Task: estimate the r²SCAN on r²SCAN+rVV10 geometries result for a surface Zn atom (bonded to 3 S, and to Cl of the adsorbate; 2.1 Å below the adsorbate-free surface's top heavy atom) beside reacted HfCl4 (turned into Cl4H2HfS (with H2S from the slab, on S and Zn)) on zinc-blende ZnS(110), with one H2S for each top Zn, a third of them split into SH and H (coverage 0.82 per nm²) (remark: the surface is metastable, as it has a lower form; other products may be lower).
Answer: Bader charge of Zn (ground state) 0.97 e and Bader charge of Zn (with the core hole, counting its charge) 1.46 e

Task: estimate the PBE0-D3(BJ)/SMD//B3LYP-D4 result for the reaction HCl + Zn(OH)(TeH)(H₂O)₂ → ZnCl(OH)(H₂O)₂ + TeH₂ in aqueous solution (undissociated molecules at 1 mol/L in pure water, no explicit solvent) (remark: checked against only a few measurements).
Answer: Gibbs energy of reaction at 25 °C -30.4 kJ/mol

Q: What does optB88-vdW on rev-vdW-DF2 geometries give for an ordered monolayer of the phosphonic acid C11H23O3P (R-PO(OH)2 → RPO3H* + ½ H2, R = undec-10-enyl) on adsorbate-free RuAl(110) (3.99 molecules per nm², 1 per cell) (remark: not checked against measurements; r2SCAN+rVV10's magnetism here may be an artefact; noisy by about 0.05 eV)?
A: The work function of the uncoated surface is 4.91 eV.

Task: estimate the HSE06 ΔSCF on r²SCAN+rVV10 geometries result for a surface O atom (bonded to 3 Al, and to Al of the adsorbate; 2.7 Å below the adsorbate-free surface's top heavy atom) beside the adsorbed product of the step O-H* + AlMe2(OiPr) → O-AlMe(OiPr)* + CH4 on chlorinated α-Al2O3(0001), with 5.1 terminal Cl and 5.1 bridging OH per nm² (coverage 0.73 per nm²) (remark: its lab check passed, but had no case like this; the product may have lower forms).
Answer: core-level O 1s binding energy (from the vacuum level of the adsorbate-free surface, calibrated to one measured line) 538.17 eV and core-level O 1s binding-energy shift (relative to the substrate's own line) 0.09 eV

Task: estimate the r²SCAN on HSE06 geometries result for an iron-on-lanthanum substitution in hexagonal La₂O₃ (space group P3̄m1, no. 164) (charge 0, spin 5/2, about C3v symmetry, nucleus: Fe with 4 O at 1.90 to 1.93 Å, part of the defect and with the most spin) (remark: transition-metal guests' couplings missed their lab check; the orbital term is left out, and may be large).
Answer: isotropic ⁵⁷Fe hyperfine coupling a -11.4 MHz and axial ⁵⁷Fe hyperfine coupling b (A∥ = a + 2b) -0.02 MHz

Task: estimate the HISS result for oxygen interstitial (O_i) in low-density amorphous InGaZnO₄, density 5.53 g/cc (at a site where it rests at charge 0 as a peroxide ion, with O bonded to Ga at 1.94 Å, In at 2.19 Å, and O bonded to Ga at 2.02 Å, In at 2.14 Å) (remark: a learned potential made the glass; not checked against measurements, and a related check on crystals missed; a single hole may be bound too weakly; one site in one model).
Answer: effective correlation energy U -1.30 eV

Q: What does r²SCAN+rVV10 give for a C atom (bonded to 3 H and C) of intact adsorbed EtOH on bare a-HfO₂ (coverage 0.84 per nm²) (remark: one small patch, and a learned potential made the glass; at best metastable, as a reacted form is lower)?
A: The shortest bond length C-H is 1.09 Å, the longest bond length C-H is 1.10 Å, the bond length C-C is 1.51 Å and the height above the adsorbate-free surface's top heavy atom is 0.9 Å.

Task: estimate the DD-PBE0 result for the N dopant at the O site of amorphous In-Ga-O with cation ratio In:Ga = 1:5 (at an O site originally bonded to Ga at 1.86 Å, Ga at 1.89 Å, In at 2.08 Å) (remark: a learned potential made the glass; not checked against measurements, and a related check on crystals missed; a single hole may be bound too weakly; one site in one model; includes a lasting rearrangement of the glass).
Answer: transition level below conduction band (+1/0) 2.84 eV and transition level above valence band (+1/0) 1.59 eV